DFT results

| Formula | Symmetry | Theory | Remark | Theoretical band gap [eV] |
|---|---|---|---|---|
| TlBF4 | F-43m | HSE06 hybrid DFT | - | 7.54 |
| KNi4F12 | #148 | r²SCAN+U | - | 0.71 |
| BaSmIr | #57 | DFT (PBEsol) | 4f levels left out | 0.00 |
| Pa3Os2RhP3 | P3m1 | DFT (PBEsol) | - | 0.00 |